We ran r2SCAN on Y2Ta4Zn3C3 (C2/c) and found that its Y-site Vzz is 8.74 ×10²¹ V/m² and its asymmetry parameter η of the Y EFG tensor is 0.25.

We ran r²SCAN+rVV10 on trigonal Bi3STe2 (P-3m1) and found that its S-site Vzz is -0.46 ×10²¹ V/m², its asymmetry parameter η of the S EFG tensor is 0.00, its size of the S NMR quadrupolar coupling CQ is 0.773 MHz and its highest nuclear quadrupole resonance frequency of sulfur is 0.386 MHz.

We ran r2SCAN on monoclinic FO3PSr (P2_1/c) and found that its Sr-site Vzz is -5.45 ×10²¹ V/m², its asymmetry parameter η of the Sr EFG tensor is 0.59, its size of the Sr NMR quadrupolar coupling CQ is 40.2 MHz, its highest nuclear quadrupole resonance frequency of strontium is 6.50 MHz, its P-site Vzz is 9.11 ×10²¹ V/m² and its asymmetry parameter η of the P EFG tensor is 0.16.

When La4NiAl (P21/m) is calculated with r2SCAN, the Ni-site Vzz is 5.60 ×10²¹ V/m², the asymmetry parameter η of the Ni EFG tensor is 0.18, the size of the Ni NMR quadrupolar coupling CQ is 21.9 MHz, the highest nuclear quadrupole resonance frequency of nickel is 11.0 MHz, the Al-site Vzz is -0.54 ×10²¹ V/m² and the asymmetry parameter η of the Al EFG tensor is 0.14.